Computed values

| crystal | space group | case | method | remark | result |
|---|---|---|---|---|---|
| Ga5PAs2Sb2(100) | I-4m2 | d_slab = 6.2 Å | SevenNet-0 (machine-learned potential) | - | surface energy 0.45 J/m2 |
| AlNi2Nb(110) | P4/mmm | d_slab = 9.8 Å | HISS | - | density of states N(E) averaged over approximately E_F ± 0.2 eV 0.440 states/eV per atom |
| Sc2GeN | R-3m | neutral Ge vacancy, 28-atom cell, from the pure elements | DFT (PBEsol) | - | formation enthalpy 2.07 eV |
| ScCu4In | F-43m | Zn substituting for Cu, 1 in 16 | r2SCAN meta-GGA | - | lattice constant a 7.033 Å; ⟨d_NN⟩ (dopant site, 6-fold coordination) 2.486 Å; per-atom volume change ΔV/V_0 0.782 % |
| Al4PAsSb2 | R3m | Ge incorporated on the Al sublattice (Ge_Al) (next to 1 As and 3 P), 1 out of 16 | PET-OMat-S (machine-learned potential) | - | substitution energy 1.39 eV |
| Sc5GeS5 | C2/m | - | SG4 | - | density of states N(E) averaged over approximately E_F ± 0.4 eV 0.223 states/eV per atom |
| VNa2KO4(100) | I-42m | d_slab = 14.3 Å | PET-OMat-S+D3(BJ) (machine-learned potential) | - | surface energy 0.70 J/m2 |
| KCd4As3 | R-3m | - | OFR2 | - | density of states N(E) averaged over approximately E_F ± 0.4 eV 0.078 states/eV per atom |
| W4NbSi10 | I4/mmm | As incorporated on the Si sublattice (As_Si) (site 3 of 5), 5% As substitution | BEEF-vdW | - | density of states N(E) averaged over approximately E_F ± 0.4 eV 0.211 states/eV per atom |
| ZnLiCl3 | - | neutral Cl monovacancy (V_Cl) (4-fold site) in a sheet, 40-atom simulation cell | HISS | doubtful | ionisation energy 5.60 eV |
| GaIn2Mg3Ca3(10-10) | P-62m | d_slab = 6.9 Å | HSE12 | - | vacuum work function 2.91 eV |
| Ga2LaSi2 | P-3m1 | Sb incorporated on the Si sublattice (Sb_Si), 1 out of 18 | r2SCAN+SOC | - | density of states N(E) averaged over approximately E_F ± 0.4 eV 0.358 states/eV per atom |